First-principles data

Calculations on gaseous SiMe3(O2CH) (name: (formato)trimethylsilane) with ωB97X-D3(BJ) yield a largest C-Si-O angle of 151 degrees and a O-Si-O angle of 49 degrees.